Al1 C2 Ti4 Zn1 (P-6m2) was studied in r2SCAN meta-GGA, where its average imaginary part of the interband relative permittivity (800–2500 nm) equals 26.
La4Mn3TiO12 (P-1) was studied in r²SCAN+U, where its m(Ti) equals 0.07 μB.